Simulation summary

According to HISS, molecular O₂ at an interstitial site in a-In-Ga-O (In:Ga atomic ratio 1:2) (site next to a void, relaxing at q = 0 to triplet O₂ with no O–metal bonds) (remark: a learned potential made the glass; not checked against measurements, and a related check on crystals missed; one site in one model; includes a lasting rearrangement of the glass) has an effective electron correlation energy (U) of -0.37 eV.
According to TASK, a vacant S site near the amorphous SiO₂/monolayer MoS₂ interface (1.5 Å inside the 1L-MoS₂ from interface 2, site with 3 bonds to Mo) (remark: one site in one model; a nearby site is lower; the defect moves or rebonds away from this site; not converged with the cell's size; a broken-symmetry spin state; the same calculation in HSE06 missed its lab check) has a spacing of the (q/q−1) and (q+1/q) charge transition levels, U_eff = ε(q/q−1) − ε(q+1/q), at q = 0 of 1.68 eV and a spacing of the (q/q−1) and (q+1/q) charge transition levels, U_eff = ε(q/q−1) − ε(q+1/q), at q = -1 of 0.35 eV.
According to HISS, an O vacancy near the interface of amorphous HfO2 on amorphous InGaZn4O7 (2.9 Å into the amorphous InGaZn4O7 from interface 2, at a site bonded to 1 Ga + 3 Zn) (remark: one site in one model; a lower structure may be missing; the same calculation in HSE06 missed its lab check) has a spacing of the (q/q−1) and (q+1/q) charge transition levels, U_eff = ε(q/q−1) − ε(q+1/q), at q = +1 of -0.45 eV.
According to HSE06, an interstitial O2 molecule in amorphous Ga-Zn oxide (Ga:Zn = 1:1) (at a site beside a void where it rests at charge 0 as a triplet O2 molecule, with O bonded to Zn at 2.46 Å, and O bonded to no metal) (remark: a learned potential made the glass; not checked against measurements, and a related check on crystals missed; one site in one model) has an effective electron correlation energy (U) of -0.29 eV.
At the HSE06 level, a Si dangling bond (backed by three Si, a model of the Pb1 centre) near the interface of SiO2 on Si(001) (0.7 Å into the Si from interface 2) (remark: one site in one model; this method failed its lab check) shows a spacing of the (q/q−1) and (q+1/q) charge transition levels, U_eff = ε(q/q−1) − ε(q+1/q), at q = 0 of 1.09 eV.
At the r²SCAN level, a Si vacancy close to the interface of a Si₀.₇₅Ge₀.₂₅ epilayer pseudomorphically strained to Si(001) (site with 4 bonded Si neighbours, 3.4 Å into Si from interface 1) (remark: one site in one model; a nearby site is lower; a lower state of another sort isn't counted; the same calculation in HSE06 missed its lab check) shows a spacing of the (q/q−1) and (q+1/q) charge transition levels, U_eff = ε(q/q−1) − ε(q+1/q), at q = +1 of 0.10 eV, a spacing of the (q/q−1) and (q+1/q) charge transition levels, U_eff = ε(q/q−1) − ε(q+1/q), at q = 0 of 0.43 eV and a spacing of the (q/q−1) and (q+1/q) charge transition levels, U_eff = ε(q/q−1) − ε(q+1/q), at q = -1 of 0.13 eV.
According to TASK, interstitial H near the interface of nitrided SiO2 on the polar faces of 4H-SiC (3.5 Å into the amorphous SiO2 from interface 1, the Si face, (0001), of 4H-SiC against nitrided SiO2, bonded to 1 O at charge +1, bonded to 1 Si at charge -1) (remark: one site in one model; its depth differs with its charge; the same calculation in HSE06 missed its lab check) has a spacing of the (q/q−1) and (q+1/q) charge transition levels, U_eff = ε(q/q−1) − ε(q+1/q), at q = 0 of -1.12 eV.
According to TASK, Zn-on-Al substitutional defect near the amorphous Al₂O₃/amorphous InGaZn₄O₇ heterointerface (interface 1, depth 5.2 Å into a-Al₂O₃, 4 oxygen neighbors) (remark: one site in one model; the same calculation in HSE06 missed its lab check) has a spacing of the (q/q−1) and (q+1/q) charge transition levels, U_eff = ε(q/q−1) − ε(q+1/q), at q = 0 of 0.09 eV.
At the DD-PBE0 level, interstitial O in a non-crystalline In-Ga-Zn mixed oxide (In:Ga:Zn = 1:3:2 by moles of metal) (at a site where it rests at charge 0 as a peroxide ion, with O bonded to Ga at 1.87 Å, Zn at 2.13 Å, In at 2.46 Å, and O bonded to In at 2.18 Å, In at 2.26 Å) (remark: a learned potential made the glass; not checked against measurements, and a related check on crystals missed; a single hole may be bound too weakly; one site in one model) shows an effective electron correlation energy (U) of -0.76 eV.
At the HSE06 (relaxed in HSE06) level, the nitrogen-on-oxygen substitutional defect in InGaZnO₄ (amorphous, 3 K/ps cooling) (O site originally coordinated by three Ga atoms at 1.89, 1.89 and 1.92 Å) (remark: a learned potential made the glass; not checked against measurements, and a related check on crystals missed; one site in one model; includes a lasting rearrangement of the glass) shows an effective electron correlation energy (U) of -0.63 eV.
At the HSE06 level, interstitial O in a non-crystalline In-Ga-Zn mixed oxide (In:Ga:Zn = 2:1:3 by moles of metal) (at a site where it rests at charge 0 as a peroxide ion, with O bonded to Zn at 2.01 Å, Zn at 2.01 Å, Zn at 2.05 Å, and O bonded to Zn at 1.92 Å, In at 2.20 Å) (remark: a learned potential made the glass; not checked against measurements, and a related check on crystals missed; a single hole may be bound too weakly; one site in one model) shows an effective electron correlation energy (U) of -0.81 eV.
At the HSE06 level, interstitial O in non-crystalline In-Zn oxide of metal ratio In:Zn = 1:5 (at a site where it rests at charge 0 as a peroxide ion, with O bonded to In at 2.19 Å, Zn at 2.32 Å, and O bonded to Zn at 1.99 Å, Zn at 2.02 Å, In at 2.34 Å) (remark: a learned potential made the glass; not checked against measurements, and a related check on crystals missed; a single hole may be bound too weakly; one site in one model; includes a lasting rearrangement of the glass) shows an effective electron correlation energy (U) of -0.07 eV.
At the r²SCAN level, Si dangling bond with two Si and one O back bonds near the Si(001)/HfO₂ interface (0.6 Å inside the Si from interface 2, where its bottom (001) surface meets HfO₂) (remark: one site in one model; the same calculation in HSE06 failed its lab check) shows a spacing of the (q/q−1) and (q+1/q) charge transition levels, U_eff = ε(q/q−1) − ε(q+1/q), at q = 0 of 0.74 eV.
At the DD-PBE0 level, N_O in amorphous In-Ga-Zn-O (In:Ga:Zn = 10:1:1) (O site with initial bond lengths O–In = 2.08, 2.11, 2.52 Å and O–Zn = 2.09 Å) (remark: a learned potential made the glass; not checked against measurements, and a related check on crystals missed; a single hole may be bound too weakly; one site in one model; may include the glass's own relaxation) shows an effective electron correlation energy (U) of -0.54 eV.
According to r²SCAN, nitrogen vacancy near the Si₂N₂O/Si(001) interface (interface 2, depth 0.7 Å into a-Si₂N₂O, 3 silicon neighbors) (remark: one site in one model; the defect moves or rebonds away from this site; the same calculation in HSE06 missed its lab check) has a spacing of the (q/q−1) and (q+1/q) charge transition levels, U_eff = ε(q/q−1) − ε(q+1/q), at q = 0 of -0.14 eV.
According to r²SCAN, O vacancy in the vicinity of the a-SiO₂/a-Al₂O₃ interface (interface 1, depth 3.7 Å into a-Al₂O₃, 3 aluminum neighbors) (remark: one site in one model; includes a wider rearrangement of the stack; not converged with the cell's size; a lower structure may be missing; the same calculation in HSE06 missed its lab check) has a spacing of the (q/q−1) and (q+1/q) charge transition levels, U_eff = ε(q/q−1) − ε(q+1/q), at q = +1 of -1.67 eV.